DFT results

r2SCAN meta-GGA gives Sc3Rh2Al (P4/mmm) a CIELAB lightness L* of 75, a colour parameter a* of 1, a CIELAB b* (+ yellow, − blue) of 6 and a C* (CIELAB color) of 7.
r2SCAN meta-GGA gives rhombohedral Y8GeAs4S3 (R-3m, rhombohedral) a CIELAB lightness L* of 59, a colour parameter a* of 3, a CIELAB b* (+ yellow, − blue) of -5 and a C* (CIELAB color) of 6.
r2SCAN meta-GGA gives orthorhombic Pd3Au4Bi (Immm, orthorhombic) a CIELAB lightness L* of 80, a colour parameter a* of 0.00, a CIELAB b* (+ yellow, − blue) of 3 and a C* (CIELAB color) of 3.
r²SCAN+rVV10 predicts that PtAlTe4 (C2/m) has a CIELAB lightness L* of 79, a colour parameter a* of -5, a CIELAB b* (+ yellow, − blue) of 10 and a C* (CIELAB color) of 11.